With r²SCAN, we obtain for Cd5HgSe4Te2 (space group Cm) an a of 16.43 Å, a b-axis lattice constant of 4.447 Å and a unit-cell edge length c of 10.57 Å.
With BLYP, we obtain for Ru2CoNi2Al3(11-20) surface (space group R3m) (4.1-Å-thick slab) (remark: doubtful: it includes the strain energy of another functional's geometry) an E_surf of 1.51 J/m2.